{"formula": "Mn3Pt", "sg": "P63/mmc", "case": "(0001) surface, 6.0 Å film", "xc": "PBEsol", "remark": "doubtful", "density of states within about 0.2 eV of the Fermi level [states/eV per atom]": 1.469}
{"formula": "MoWO6", "sg": "P4mm", "case": "Nb incorporated on the W sublattice, on 1 of 4 sublattice sites", "xc": "PBEsol", "substitution energy [eV]": 0.00}
{"formula": "GaIn3Se4", "sg": "Pm", "case": "nanosheet, 2-layer-thick film", "xc": "PBE+D3(BJ)", "theoretical smallest direct gap [eV]": 1.139}
{"formula": "TiZrSi2", "sg": "Pmn21", "xc": "r²SCAN+D3(BJ)", "volume [Å³ per atom]": 15.9}
{"formula": "ZnMg2", "sg": "I4/mmm", "case": "(101) face, 15.5 Å slab", "xc": "PBE", "work function [eV]": 3.63}
{"formula": "AlGaLi2O4", "sg": "C2/m", "xc": "PBE", "static dielectric constant": 15.3}
{"formula": "Ir2SbAsS2", "sg": "P21", "xc": "HSE06@PBE", "theoretical band gap [eV]": 2.02}
{"formula": "Al2YLaO6", "sg": "R32", "case": "Ti incorporated on the Y sublattice, on 1 of 4 sublattice sites", "xc": "LDA", "theoretical widest gap near the Fermi level [eV]": 2.498, "theoretical gap between filled and empty levels [eV]": 0.000}
{"formula": "TaNbAl6", "sg": "C2/m", "case": "In substituting for Al (next to 8 Al, 2 Nb and 2 Ta), 1 in 36", "xc": "PBEsol", "lattice constant a [Å]": 9.375, "lattice constant b [Å]": 3.841, "lattice constant c [Å]": 7.677, "mean distance from the doped site to its 12 nearest neighbours [Å]": 2.862, "change in volume per atom [%]": 0.924}
{"formula": "Ru2YSi2", "sg": "I4/mmm", "xc": "PBEsol", "volume [Å³ per atom]": 16.3}
{"formula": "TaC (tantalum(IV) carbide)", "case": "slab model of the (110) surface, ~9 Å thick, outermost Ta replaced by Hf", "xc": "PBEsol", "mean distance to the nearest neighbour [Å]": 2.183, "height between the outermost atoms [Å]": 7.812, "distance from a replaced site to the nearest atom of the rest of the film [Å]": 2.183}
{"formula": "AuGaSeTe", "sg": "R3m", "case": "(11-20) surface, 4.3 Å film", "xc": "PBEsol", "electron affinity [eV]": 3.82}
{"formula": "4H-gold", "case": "(0001) face, 16.8 Å slab", "experiment": "Au (fcc, Fm-3m): mean surface energy 1.4 J/m² (solid surface tension)", "xc": "RPBE", "remark": "doubtful: it includes the strain energy of another functional's geometry", "surface energy [J/m²]": 0.39}
{"formula": "TaSSe", "sg": "P63mc", "case": "nanosheet, 2-layer-thick film", "xc": "LDA", "density of states within about 0.2 eV of the Fermi level [states/eV per atom]": 0.783}
{"formula": "rock-salt thorium nitride", "case": "(001) face, 12.8 Å slab", "experiment": "ThN (Fm-3m): work function 3.1 eV", "xc": "r2SCAN", "work function [eV]": 2.05}
{"formula": "AlGaInAs3", "sg": "Imm2", "case": "(010) face, 10.4 Å slab", "xc": "PBE", "ionization potential [eV]": 4.97}
{"formula": "Sn3TaSe8", "sg": "P2/m", "xc": "PBE+D3(BJ)", "lattice constant a [Å]": 5.989, "lattice constant b [Å]": 3.721, "lattice constant c [Å]": 13.49}
{"formula": "NaCl-type stannous telluride", "experiment": "longitudinal speed of sound 3250 m/s (ultrasonic pulse echo), transverse speed of sound 1750 m/s, or 1.75 km/s (ultrasonic pulse echo), Debye temperature 130 K (calorimetric, specific heat)", "xc": "SevenNet-l3i5 (machine-learned potential)", "longitudinal speed of sound in a polycrystal [km/s]": 3.324, "transverse speed of sound in a polycrystal [km/s]": 1.890, "elastic Debye temperature [K]": 195.1}
{"formula": "Heusler AlFe2Cr", "case": "(110) face, 5.9 Å slab", "xc": "PBEsol", "remark": "doubtful", "work function [eV]": 4.96}
{"formula": "B2NP", "sg": "P3m1", "xc": "PET-MAD-S 1.6 (machine-learned potential)", "formation energy [eV per atom]": -0.31}
{"formula": "MnP-type NiSi", "sg": "Pnma", "case": "(100) surface, 5.1 Å film", "experiment": "NiSi (Pnma): work function 4.84 eV (approximate value)", "xc": "RPBE", "work function [eV]": 4.66}
{"formula": "TaAg2SbO6", "sg": "R-3", "xc": "AM05", "remark": "doubtful: the cell and its end members may not have kept one structure", "energy of mixing from AgTaO3 and AgSbO3 in the R-3c structure [meV/atom]": 2.473}
{"formula": "MoSiC2", "sg": "P63mc", "case": "Ta incorporated on the Mo sublattice, 25% Ta-doped", "xc": "PBE", "remark": "doubtful: the average over energy may be far from the value at the Fermi level itself, and can even change the other way", "density of states within about 0.4 eV of the Fermi level [states/eV per atom]": 0.455}
{"formula": "tetragonal tungsten silicide", "sg": "I4/mmm", "xc": "r2SCAN", "density of states within about 0.4 eV of the Fermi level [states/eV per atom]": 0.093}